Simulation summary

Pb-site B (B_Pb) in galena (PbS) was studied in hybrid DFT (HSE06), where its nearest-neighbour B–S distance, charge state +1 equals 1.82 Å and its Δr(B) from the lattice site, q = +1 equals 1.41 Å.